First-principles data

crystal & space group & case & theory & result \\
\hline
Sc$_4$InN$_5$ & Immm, orthorhombic & +0.75% biaxial strain in the (100) plane & DFT-PBEsol & lattice parameter along the a axis 3.186 Å; cell length b 4.545 Å; c lattice constant 16.03 Å; mass per unit volume 5.217 g cm⁻³; average nearest-neighbor distance ⟨d$_{NN}$⟩ 2.230 Å; minimum first-shell distance around N 2.202 Å \\
LaPd2As2 & I4/mmm & - & DFT (LDA) & lattice parameter along the a axis 4.246 Å; c lattice constant 10.29 Å; mass per unit volume 8.981 g cm⁻³; average nearest-neighbor distance ⟨d$_{NN}$⟩ 2.648 Å; minimum first-shell distance around La 3.251 Å; maximum distance from La to its first-shell neighbors 3.335 Å \\
HfZrSe$_4$ & Pc, monoclinic & +2% biaxial strain in the (010) plane & DFT-PBE & lattice parameter along the a axis 6.546 Å; cell length b 6.637 Å; c lattice constant 6.613 Å; mass per unit volume 6.769 g cm⁻³; average nearest-neighbor distance ⟨d$_{NN}$⟩ 2.659 Å; minimum first-shell distance around Zr 2.601 Å \\
GdCo$_4$Al & P6/mmm, hexagonal & - & PBE+U & lattice parameter along the a axis 8.633 Å; c lattice constant 4.012 Å \\